[r2SCAN+rVV10] bare Co(0001), surface Co atom (bonded to 9 Co, and to 3 C of the adsorbate; level with the adsorbate-free surface's top heavy atom) beside intact adsorbed Mo(C6H6)2, coverage 1.19 per nm² (remark: partly dissociated, with a bond stretched by over 18%): minimum Co–Co bond length = 2.40 Å, Co-Co bond length (max) = 2.58 Å, shortest Co(surface)–C(adsorbate) bond length = 1.94 Å, largest Co(surface)–C(adsorbate) bond distance = 2.28 Å